Formula; Symmetry; System; Functional; Remark; Equilibrium activation energy for diffusion by the Mo vacancy mechanism, relative to its most stable site (Mo-rich limit) [eV]; Al-rich equilibrium activation enthalpy of diffusion via V_Mo, with its most stable site as the zero of energy [eV]
Mo3Al; Pm-3n; dissolved Au, rich limits set by the pure elements or spontaneous vacancies, ignoring other compounds; optB86b-vdW on r2SCAN geometries; "the same calculation in r2SCAN missed its lab check; this route is in doubt"; 6.43; 5.03